{"formula": "shorted FeCAP made of (001)-oriented Pca21 Hf0.5Zr0.5O2 and (111)-oriented, titanium-terminated TiN electrodes", "case": "8 cation planes thick, ordered alloy, rock-salt TiN strained to fit the film, abrupt single-domain model, polarization counted from cubic fluorite, with 1/2 O added for each outermost cation at its top interface", "xc": "RPBE on r²SCAN+rVV10 geometries", "remark": "not checked against measurements; such voltages were far off in lab checks, mostly with the wrong sign", "built-in voltage (Φ_Bn,top − Φ_Bn,bottom)/q at D = 0 [V]": -0.13}
{"formula": "amorphous phase of InGaZnO4 (3 K/ps quench)", "case": "H atom (neighbours Ga at 1.68 Å (which has 3 O), Zn at 1.76 Å (3 O); nearest O at 2.63 and 2.69 Å) at an O vacancy holding one H (charge +1; as H on metal; the missing O was bonded to 2 In, 1 Ga and 1 Zn; nearest metals Ga at 1.6 Å, Zn at 2.0 Å, In at 2.2 Å, In at 2.6 Å and Zn at 3.3 Å)", "xc": "HSE06 on r²SCAN geometries", "remark": "such values missed their lab check, which had only other elements; a learned potential made the glass", "C_Q(²H) [MHz]": 0.052, "EFG asymmetry parameter η": 0.52}